Compound & Space group & Method & Volume [Å³/atom] \\
\hline
NbMnNiAl & F-43m & PBEsol & 13.0 \\